Calculated properties

otherwise clean GaN(11-20), reaction H2O(g) + Cl* → OH* + HCl(g) (exchange with a surface group; the molecule's H atom bonds to the surface group's Cl atom, and the rest of the molecule stays on the surface) at a surface Ga atom, a neighbouring N bears H, 1.14 nm² cell
functional: HSE06-D3(BJ)//r2SCAN+rVV10
remark: not checked against measurements
ΔE_ads of the pre-reaction complex (negative when bound): -1.63 eV
net energy change from isolated reactants to isolated products: 0.73 eV

Al3Ni2 in P-3m1, vacancy-assisted indium migration, substitutional on the Al site, paired with V_Al
functional: DFT-r2SCAN
remark: this method missed its lab check; an upper bound
activation energy for diffusion with a frozen-in vacancy concentration: 0.71 eV

the reaction Al(acac)I2* → Al(acac)I* + I* on Al-terminated NiAl(100), acac: acetylacetonate
functional: RPBE//rev-vdW-DF2
remark: this method puts whole depositions too far uphill
reaction energy relative to isolated adsorbed species, without coadsorbate interactions: -0.37 eV

ZrSi2 in Cmcm, interstitial O, under 1 bar of O2, if no compound forms
functional: RPBE on rescaled r2SCAN geometries
remark: not checked against measurements; beyond the dilute limit, so only a formal value
log10 of the equilibrium concentration of dissolved O in atoms per host atom at 100 °C: 6.7
log10 of the equilibrium concentration of dissolved O in atoms per host atom at 400 °C: 1.6
log10 of the equilibrium concentration of dissolved O in atoms per host atom at 800 °C: -0.7

clean rutile TiO2(110) surface, reaction Ti* + 4 Htfac(g) → Ti vacancy holding 4 H + Ti(tfac)4(g) (tfac = trifluoroacetylacetonate) at a top Ti atom (originally bonded to 5 O), 1.15 nm^2 surface supercell
functional: rev-vdW-DF2//r2SCAN+rVV10
remark: r2SCAN+rVV10 missed its lab check on which materials etch; sensitive to the slab's thickness
ΔE_rxn per atom removed (overall reaction): -1.05 eV

the product complex of the gas-phase ligand exchange SiF2(CH2CH3)2 + Zn(C2H5)2 → SiF(CH2CH3)3 + Zn(C2H5)F, singlet
functional: ωB97X-D3(BJ)
distance between the Si and F atoms whose bond is broken in the reaction: 3.28 angstrom
Mayer bond order of the reaction's scissile Si–F bond: 0.00
distance between the Zn and C atoms whose bond is broken in the reaction: 3.66 angstrom
Mayer bond order of the reaction's scissile Zn–C bond: 0.00
r(Si–C) for the bond made in the reaction: 1.86 angstrom
Si-C MBO (bond formed on reaction): 1.11

beta-N4Si3, defect pair of aluminum replacing silicon and titanium replacing silicon (Al_Si–Ti_Si), charge 0, spin 1/2, about C1 symmetry, nucleus: Ti with 4 N at 1.83 to 1.89 Å, part of the defect, 4.48 Å from the atom with the most spin
functional: PBEsol on HSE06 geometries
remark: transition-metal guests' couplings missed their lab check
⁴⁷Ti isotropic hyperfine coupling constant: 0.23 MHz
dipolar hyperfine constant T for ⁴⁷Ti (A∥ = a_iso + 2T): -0.03 MHz

Ga-Zn-O in the amorphous phase (Ga:Zn at. ratio 1:1), Ga atom (bonded to 5 O; 3.69 Å from the defect) at interstitial H (charge -1; as H on metal; nearest metals Zn at 1.7 Å, Zn at 1.7 Å, Ga at 3.1 Å, Ga at 3.2 Å and Ga at 3.4 Å)
functional: HSE06 on r2SCAN geometries
remark: such values missed their lab check; a learned potential made the glass; usually not the lowest form at this charge
quadrupole interaction constant C_Q of the ⁷¹Ga nucleus: -20.1 MHz

Ta in P42/mnm, dissolved Pd
functional: PBEsol on r2SCAN geometries
remark: the same calculation in r2SCAN missed its lab check
activation energy for interstitial diffusion at equilibrium, referenced to the most stable site: 4.49 eV

the reaction AlH(CH3)2* → AlH(CH3)* + CH3* on Al-terminated RuAl(100) precovered with 1.9 chd per nm², 1.61 nm² cell, chd: 1,3-cyclohexadiene
functional: optB88-vdW//rev-vdW-DF2
remark: the same calculation in rev-vdW-DF2 missed its lab check on clean surfaces' barriers; the clean surface's cell may differ in width
ΔE_TS relative to the clean surface (gas-phase reference for both): 0.21 eV

gaseous Mo(CO)4(PH3), name: tetracarbonyl(phosphine)molybdenum
functional: binary-encounter-Bethe (BEB) theory on G0W0 levels//ωB97X-D3(BJ)
remark: not checked against measurements
total electron-impact ionization cross section at 8 eV: 0.119 Å²
total electron-impact ionization cross section at 10 eV: 1.27 Å²
total electron-impact ionization cross section at 12 eV: 2.37 Å²
total electron-impact ionization cross section at 15 eV: 4.21 Å²
total electron-impact ionization cross section at 20 eV: 9.03 Å²
total electron-impact ionization cross section at 30 eV: 16.2 Å²

reaction Rh(hfac)(CO)2* + H* → Rh(CO)2* + Hhfac* on Rh(111) precovered with 7.6 H per nm², 1.57 nm² cell, Hhfac: hexafluoroacetylacetone (enol), hfac: hexafluoroacetylacetonate
functional: harmonic transition-state theory on optB88-vdW//rev-vdW-DF2
remark: the same calculation in rev-vdW-DF2 missed its lab check on clean surfaces' barriers; the barrier may be too low, as DFT didn't follow the whole path; DFT didn't follow the whole path; may be too fast, as any rise to the separated fragments isn't counted
log10 of the forward rate coefficient in s⁻¹ per surface site at 200 °C, for unit coverages of the reactants: 1.5
log10 of the forward rate coefficient in s⁻¹ per surface site at 300 °C, for unit coverages of the reactants: 3.7
log10 of the forward rate coefficient in s⁻¹ per surface site at 400 °C, for unit coverages of the reactants: 5.2